{"formula": "gas-phase dissociative electron attachment e⁻ + Sn(NMe2)4 → Sn(NMe2)3 + NMe2⁻", "xc": "PBE0-D3(BJ)//ωB97X-D3(BJ)", "remark": "not checked against measurements", "0 K thermochemical limit for the reaction [eV]": 1.77}
{"formula": "electron-impact dissociative attachment of InClI gas forming InCl and I⁻", "xc": "PBE0-D3(BJ)//ωB97X-D3(BJ)", "remark": "not checked against measurements", "0 K thermochemical limit for the reaction [eV]": -2.00}
{"formula": "gas-phase dissociative ionization e⁻ + TiF4(thf) → TiF3(thf) + F⁺ + 2 e⁻", "case": "thf: tetrahydrofuran", "xc": "r²SCAN-D4//ωB97X-D3(BJ)", "remark": "not checked against measurements", "0 K thermochemical limit for the reaction [eV]": 23.39}
{"formula": "gas-phase DI process e⁻ + GeF2(NH2) → 2e⁻ + GeF2⁺ + NH2", "xc": "B2GP-PLYP-D3(BJ)//ωB97X-D3(BJ)", "remark": "not checked against measurements", "0 K thermochemical limit for the reaction [eV]": 12.86}